DFT results

With r²SCAN+rVV10, we obtain for monoclinic intermetallic La$_3$CoBi [Pm] a D(E$_F$) with spin-orbit interaction of 0.60 per eV per atom. Calculations on cubic BaSrInNbO$_6$ [F$\bar{4}$3m] with r²SCAN yield a magnitude of the O quadrupole coupling constant of 1.73 MHz and a highest nuclear quadrupole resonance frequency of oxygen of 0.505 MHz. Calculations on monoclinic barium copper fluoride Ba$_2$CuF$_7$ [C2/c] with r²SCAN yield a Bader partial charge averaged over Ba sites of 1.74 e, a Bader partial charge averaged over Cu sites of 1.59 e and a Bader partial charge averaged over F sites of -0.72 e. Calculations on monoclinic KAlP$_2$O$_7$ [P2$_1$/c] with r²SCAN yield a C46 of 0.0 GPa.